Simulation summary

[r2SCAN with HSE06 band edges] inverse spinel dizinc stannate (P4122, No. 91), As replacing O, on the 8d site with 3 Zn + 1 Sn neighbours at a mean 2.04 Å (remark: a lower state may be missing; a charge may not be stable; the host's gap may be too narrow; this method missed its lab check): (0/+1) level relative to the valence band maximum = 2.14 eV, (0/+1) level's depth below the conduction band minimum = 1.13 eV
[r2SCAN+rVV10] adsorbate-free rutile SnO2(110), band of the antisymmetric Sn-O stretch of O bonded to Mo and three Sn (mixed with the Sn-O stretch of O bonded to Mo and Sn; the lower in wavenumber of 2 such; one mode per cell) at the reacting site after the step MoO2Cl2 → MoO2Cl* + Cl*, 1.3 nm² cell (remark: the product may have lower forms): mean bond length ⟨r⟩ of the stretching bonds = 2.107 Å, bond-parallel Cartesian force constant k_∥ between the two bonded atoms = 5.8 eV/Å², participation of the named motion in the band = 73 %
[r2SCAN+rVV10] clean TiO2(110) surface of rutile, reaction ZnEt2 → ZnEt* + Et* (dissociative adsorption), 1.15 nm² cell (remark: sensitive to the slab's thickness): ZPE correction to the activation barrier, relative to the adsorbed state = -0.01 eV, ZPE correction to the transition state energy, referenced to the separated reactants = -0.03 eV, zero-point energy correction to the adsorption energy before reaction = -0.02 eV, ZPE(product) − ZPE(separated reactants) = -0.01 eV
[vdW-DF2] Hf(NEtMe)4 adsorbed on bare Ti(0001), coverage 0.64 per nm², intact (remark: the same calculation in r2SCAN+rVV10 missed its lab check; at best metastable, as a reacted form is lower in r2SCAN+rVV10): adsorption energy (negative if bound) = -1.72 eV
[r2SCAN with a full core hole] amorphous InGaZnO4 quenched at 270 K/ps, O atom (of those within 4 Å) whose 1s level changes most at an O vacancy (charge +2) (remark: such values missed their lab check; a learned potential made the glass; some sites aren't minima in HSE06; some sites include a lasting rearrangement of the glass): shift of the O K-edge absorption threshold with respect to the same atom in the absence of the defect, maximum across 34 sites = 0.70 eV, SD (1σ) of the shift in O K-edge XANES onset energy over 34 sites = 0.51 eV, avg. O K-edge XAS ΔE_onset (4 sites bonded to 2 In + 1 Ga, ref. same atom without defect) = -0.57 eV, avg. O K-edge XAS ΔE_onset (3 sites bonded to 2 In + 2 Zn, ref. same atom without defect) = 0.44 eV, avg. O K-edge XAS ΔE_onset (6 sites bonded to 1 In + 2 Ga, ref. same atom without defect) = -0.13 eV, per-atom defect-induced shift of the O K-edge onset, averaged over the 5 O sites coordinated by 1 In, 1 Ga and 2 Zn = -0.07 eV
[r2SCAN + T-matrix and Boltzmann transport] alpha-aluminium oxide (R-3c, No. 167), C replacing O, neutral, 2 unpaired electrons, 1e20 defects/cm³ (remark: this method missed its lab check; leaves out scattering by the defect's spin or reorientation): 300 K lattice thermal conductivity k_⊥c = 36.6 W m⁻¹ K⁻¹, lattice contribution to the thermal conductivity in the c direction at room temperature = 37.9 W m⁻¹ K⁻¹
[ωB97M-V//r2SCAN+rVV10] HfF4(100) facet, ligand transfer F* + Sn(acac)2 → acac* + SnF(acac), which hands acac to a top Hf atom (originally bonded to 6 F), 1.52 nm² cell (remark: r2SCAN+rVV10 missed its lab check on barriers; a lower path may exist; a more strongly bound state lies off this path; no saddle was found): max_(i<j) (E_j − E_i) along the reaction path, including desorption = 0.70 eV
[HSE06 on r2SCAN geometries] Ga-Zn-O in the amorphous phase (Ga:Zn at. ratio 2:1), Ga atom (bonded to 4 O; 3.89 Å from the defect) at an O vacancy holding two H (charge 0; as two H on metals; the missing O was bonded to 2 Ga and 1 Zn; nearest metals Ga at 1.7 Å, Zn at 1.8 Å, Ga at 2.1 Å, Ga at 3.0 Å and Ga at 3.3 Å) (remark: such values missed their lab check; a learned potential made the glass): ⁷¹Ga quadrupolar coupling constant C_Q = 9.7 MHz